First-principles data

- rhombohedral C3H12GaN (space group R3m), at 4 GPa: HSEsol theoretical band-gap energy 6.51 eV
- tetragonal SrMoPO2 (space group P4/mmm), at 8 GPa: optB86b-vdW+U theoretical band-gap energy 0.00 eV
- Mg8SnSi3O16 (space group Pm): DD-r2SCANH theoretical band-gap energy 7.24 eV
- monoclinic ZrNbSe4 (space group P2/m), -1.5% uniaxial strain along [001]: GFN1-xTB (tight binding) (remark: doubtful: it relaxed to a cell whose proportions differ from the given one's by over 8%) theoretical band-gap energy 0.00 eV
- rhombohedral In2Al5P6As (space group R3m): PBE0-1/3 theoretical band-gap energy 3.12 eV
- cubic KPbTa2O6 (space group Fm-3m): MS2 theoretical band-gap energy 0.00 eV
- tetragonal Sc8AsP3Sb4 (space group I4/mmm): BEEF-vdW theoretical band-gap energy 0.00 eV
- tetragonal FeCo6Sb (space group P4/mmm): DFT-PBEsol theoretical band-gap energy 0.00 eV